Cu2SnTe3 [Cm, no. 8], Ir_Sn center, 1 in 5 by HSE → density of states within about 0.4 eV of the Fermi energy 0.144 states/eV per atom
Fe3Co4NiB4 [Cmm2, no. 35], Fe_Co^0 center (next to 4 B, 3 Co, 5 Fe and 3 Ni), 36-atom cell by HSE → density of states within about 0.4 eV of the Fermi energy 0.236 states/eV per atom, spin polarisation of the electronic states near the Fermi level -2.75 %, total magnetization of the cell 44.63 μ_B, maximum spin magnetic moment on a single atom 3.001 μ_B
FeIr4Co3 [C2/m, no. 12], Ni_Ir center, 1 in 16 by HSE12s → density of states within about 0.4 eV of the Fermi energy 0.503 states/eV per atom, spin polarisation of the electronic states near the Fermi level -13.53 %, total magnetization of the cell 51.68 μ_B, maximum spin magnetic moment on a single atom 3.732 μ_B
Nb5Cu4Si4 [I4/m, no. 87], Pd_Cu center, 1 in 12 by SOGGA11 → density of states within about 0.4 eV of the Fermi energy 0.376 states/eV per atom